DFT results

Within HSE06 ΔSCF on r²SCAN+rVV10 geometries, an O atom (in C2H6GaO3; bonded to O and C) of the adsorbed product of the step O-GaMe2* + O3 → O-GaMe(CH2-OOOH)* (earlier: GaMe3 binds at O-H and loses Me as CH4) on (101)-oriented α-cristobalite SiO2 with a single-silanol surface concentration of 4.9 × 10¹⁴ cm⁻² (surface coverage 0.61 nm⁻²) (remark: not checked against measurements; the product may have lower forms) is found to have an O 1s core-level shift with respect to O bound to another O in gaseous O3 of -2.48 eV.